Al0.375In0.625As–InP0.75As0.25 heterointerface on InP(001) | HSE06 + spin-orbit coupling | electron barrier from the first layer into the second: -0.170 eV | hole barrier from the first layer into the second: 0.115 eV | calculated first layer's gap: 1.149 eV | calculated second layer's gap: 1.094 eV